LiAuSe (space group Cmcm) | BEEF-vdW (remark: doubtful: it relaxed to a cell whose proportions differ from the given one's by over 8%) | formation energy -0.65 eV/atom